When interstitial Al at the 90° Shockley partial in Si (elemental silicon) (Fd3̄m) (Burgers vector 1/6⟨112⟩, line along ⟨110⟩, glide plane (111), core structure: glide set, with the double-period reconstruction, one defect per 15.4 Å of line) is calculated with r2SCAN meta-GGA, the distance between Al and its closest neighboring atom at the core, charge +1 is 2.64 angstrom, the Löwdin atomic charge of Al at the dislocation core (defect charge state +1) is 0.23 e, the core-centre distance of the minimum-energy site, charge +1 is 1.8 angstrom and the excess Voronoi volume, in the undecorated dislocation core, of the lowest-energy site for defect charge +1 is 3.4 %.